First-principles data

compound	symmetry	theory	atomic volume [Å3/atom]
Cs2Li2PaS4	C2/m, no. 12	r²SCAN+rVV10	26.3